near-interface O vacancy in GeO2/Ge(001), distance to interface 1 = 4.8 Å, in a-GeO2, Ge coordination number 2 by TASK (remark: one site in one model; one charge is only metastable; the same calculation in HSE06 missed its lab check) -> Et − Ev (+1/0), Ge -0.63 eV, Et − Ev (0/-1), Ge 1.14 eV
germanium monovacancy near the interface of HfO2 with the (001) face of germanium, Ge side of interface 1 (upper Ge(001) face adjoining HfO2), depth 1.8 Å, site with 4 Ge neighbors by HISS (remark: one site in one model; a metastable level in HSE06; includes a wider rearrangement of the stack; not converged with the cell's size; the same calculation in HSE06 missed its lab check) -> Et − Ev (0/-1), Ge 0.27 eV, Et − Ev (-1/-2), Ge 0.62 eV